Simulation summary

Crystal  Symmetry  System  Theory  Result  expt.
Ag2Zn(CO3)2  R-3  N_{O}  the study of a defect (r2SCAN, against HSE06's band edges)  formation energy of the defect with the Fermi level at mid-gap, under growth conditions that favour it 3.58 eV  -
W2CoB2 (tungsten cobalt boride)  Immm  -  DFT (r2SCAN)  E_form -0.4 eV atom⁻¹  -
Rh2CdGe  P4/mmm  (102) surface  DFT (r2SCAN)  WF 4.8 eV  -
Nb2Co intermetallic  I4/mcm  -  DFT (r2SCAN)  total magnetic moment per atom 0.0 μ_B/atom  -
ScTi8Nb8Sb7O48  P1  -  r2SCANh  calculated bandgap energy 3.3 eV  -
chalcopyrite silver gallium diselenide  -  -  DFT (r2SCAN)  crystal density 5.60 g/cm³; E_hull (compound itself excluded from the hull) -39 meV per atom; E_coh per atom 3.23 eV atom⁻¹  density = 5.84 g/cm³ (chalcopyrite, X-ray), cohesive energy = 3.651 eV per atom (mass spectrometry)
Co8Pt intermetallic  Cmcm  (100) surface  r2SCAN+rVV10  WF 4.8 eV  -
NdPtAl  Pnma  -  DFT (r2SCAN)  average energy of a set of vacancies 1.54 eV  -